Compound & Case & Method & Remark & Result \\
\hline
bare monoclinic HfO2(001) & C atom (bonded to H and 2 C; one of 5 alike) of intact adsorbed aniline, coverage 0.95 per nm² & HSE06 ΔSCF on r2SCAN+rVV10 geometries & not checked against measurements; the surface is metastable, as it has a lower form & C 1s core-level shift (CLS) vs. C bonded to H and 2 C in gas-phase aniline, averaged over 5 such atoms 0.42 eV \\
SiO$_2$(101) (α-cristobalite, single SiOH: 4.9 nm⁻²) & C atom (in C8H21HfN2O2; bonded to 2 H, O and C; one of 2 alike) of the adsorbed product of the step O-Hf(NEtMe)3* + glycol → O-Hf(NEtMe)2(OCH2CH2OH)* + HNEtMe (earlier: Hf(NEtMe)4 binds at O-H and loses NEtMe as HNEtMe), at a coverage of 0.61/nm² & PBEsol ΔSCF on r2SCAN+rVV10 geometries & not checked against measurements; the product may have lower forms & core-level C 1s binding-energy shift (relative to C bonded to 2 H, O and C in gaseous glycol, a mean over 2 such atoms) -0.08 eV \\
pristine TiN(100) & C atom (in CH3O; bonded to 3 H and O) of the adsorbed product of the step MeOH → OMe* + H* (MeOH dissociates at a bond to H), at a coverage of 0.86/nm² & RPBE ΔSCF on r2SCAN+rVV10 geometries & not checked against measurements; the program warned about the relaxation's electronic state; the product may have lower forms; the hole is probably overscreened in this small cell & core-level C 1s binding-energy shift (relative to C bonded to 3 H and O in gaseous MeOH, after adding the adsorbate-free surface's work function) -3.06 eV \\
4H-SiC & Mg replacing Si complexed with a native C interstitial, 4H polytype, charge -2, on the Si site with 4 C at 1.88 to 1.89 Å and the C site with 4 Si at 1.88 to 1.90 Å, atom: C with 1 C at 1.34 Å, 2 Si at 1.77 to 1.85 Å and 1 Mg at 2.17 Å, part of the defect & HSE06 ΔSCF on r2SCAN geometries & such values missed their lab check & C 1s core-level shift with respect to the site-averaged pristine bulk value -1.28 eV \\